Calculated properties

Crystal	System	Theory	Remark	Result
reaction Ti(N(CH3)2)2Cl2* → Ti(CH3NCH2)(N(CH3)2)Cl2* + H* on Al-terminated Al3Ti(110) precovered with 2.9 CH3CH(CH2)CH3 per nm²	1.4 nm² cell	rev-vdW-DF2	the layer rearranges into a higher form than its reference, and a lower one may exist; the search may have missed a lower arrangement of the layer	d(C–H) at the transition state for the bond being cleaved 1.57 angstrom; imaginary frequency of the transition state (magnitude, rigid slab) 1355 cm^-1; ZPE correction to Ea,fwd -0.22 eV
the reaction CH3CH(CH2)CH3* → CH3C(CH2)CH3* + H* on Al-terminated D023-ZrAl3(110)	-	rev-vdW-DF2	-	d(C–H) at the transition state for the bond being cleaved 1.64 angstrom; imaginary frequency of the transition state (magnitude, rigid slab) 818 cm^-1; net QTAIM charge on the adsorbate in the transition state -0.86 e; ZPE correction to Ea,fwd -0.17 eV
bond-breaking step that turns adsorbed CHCHCHCHCH into adsorbed CHCHCCHCH plus hydrogen adatom on Co/Si-terminated CoSi2(110)	-	rev-vdW-DF2	-	d(C–H) at the transition state for the bond being cleaved 1.44 angstrom; imaginary frequency of the transition state (magnitude, rigid slab) 1185 cm^-1; net QTAIM charge on the adsorbate in the transition state -2.15 e; ZPE correction to Ea,fwd -0.16 eV
the reaction CH3C(CH2)N* → CH2C(CH2)N* + H* on Al/Cu-terminated η2-CuAl(001) (axes b < c < a)	-	rev-vdW-DF2	the barrier may be too low, as DFT didn't follow the whole path	d(C–H) at the transition state for the bond being cleaved 2.03 angstrom; imaginary frequency of the transition state (magnitude, rigid slab) 192 cm^-1; net QTAIM charge on the adsorbate in the transition state -2.24 e; ZPE correction to Ea,fwd -0.17 eV
reaction Ir(EtCp)(cod)* → Ir(cyclo[CCH2CH2CHCHCH2CH2CH])(EtCp)* + H* on Ir(211) precovered with 1.1 (EtCp) per nm²	1.82 nm² cell, cod: 1,5-cyclooctadiene	rev-vdW-DF2	the barrier may be far too high, as the path may not begin at the reactant's lowest pose; the layer rearranges into a higher form than its reference, and a lower one may exist; the search may have missed a lower arrangement of the layer	d(C–H) at the transition state for the bond being cleaved 1.43 angstrom; imaginary frequency of the transition state (magnitude, rigid slab) 572 cm^-1; net QTAIM charge on the adsorbate in the transition state -0.23 e; ZPE correction to Ea,fwd -0.09 eV
reaction Mo(CH2CHCH2)Cp(CO)2* → Mo(CH2CCH2)Cp(CO)2* + H* on Mo(321) precovered with 10.8 O per nm²	1.67 nm² cell	rev-vdW-DF2	-	d(C–H) at the transition state for the bond being cleaved 1.40 angstrom; imaginary frequency of the transition state (magnitude, rigid slab) 690 cm^-1; net QTAIM charge on the adsorbate in the transition state 0.04 e; ZPE correction to Ea,fwd -0.15 eV
Ru(CH2CHCHCH2)(CO)3(ads) → Ru(CH2CHCHCH)(CO)3(ads) + H(ads) on Ru(0001) at a NH precoverage of 7.5 nm⁻²	1.59 nm² cell	rev-vdW-DF2	the layer has a lower arrangement that the search missed	d(C–H) at the transition state for the bond being cleaved 1.63 angstrom; imaginary frequency of the transition state (magnitude, rigid slab) 717 cm^-1; net QTAIM charge on the adsorbate in the transition state -1.49 e; ZPE correction to Ea,fwd -0.17 eV
reaction NiCp(NO)* → Ni(cyclo[CCHCHCHCH])(NO)* + H* on Si-terminated NiSi2(111) precovered with 2.6 N(CH3)2 per nm²	1.15 nm² cell	rev-vdW-DF2	the barrier may be too low, as DFT didn't follow the whole path	d(C–H) at the transition state for the bond being cleaved 1.43 angstrom; imaginary frequency of the transition state (magnitude, rigid slab) 582 cm^-1; net QTAIM charge on the adsorbate in the transition state -2.26 e; ZPE correction to Ea,fwd -0.16 eV